Calculated properties

compound, case, functional, remark, "F 1s binding-energy shift excluding final-state relaxation, relative to F bound to Mo in gaseous MoF6 [eV]"
pristine MgO (100) facet, "F atom (bonded to Mo, and to Mg of the surface; one of 4 alike) of intact adsorbed MoF6, adsorbed at a surface density of 0.71 × 10¹⁴ per cm²", r²SCAN ΔSCF on r²SCAN+rVV10 geometries, not checked against measurements; a bond of the surface opens, -2.10
"Y2O3(111) (bixbyite, clean surface)", "F atom (in F5Mo; bonded to Mo; F-Mo 1.86 Å) of reacted MoF6 (split into F5Mo (on O and Y) and F (on Y)), adsorbed at a surface density of 0.52 × 10¹⁴ per cm²", r²SCAN ΔSCF on r²SCAN+rVV10 geometries, not checked against measurements; other products may be lower, -1.94
bare β-Si3N4(0001), "F atom (in F4Mo; bonded to Mo; F-Mo 1.82 Å) of reacted MoF6 (split into F3Mo (on N) and 3 × F (on Si)), coverage 0.67 per nm²", r²SCAN ΔSCF on r²SCAN+rVV10 geometries, "not checked against measurements; the surface is metastable, as it has a lower form; other products may be lower", 0.42